| Crystal | Space group | Functional | Volume per atom [Å³/atom] |
|---|---|---|---|
| LaPtSb | Cmcm, no. 63 | DFT (PBEsol) | 24.6 |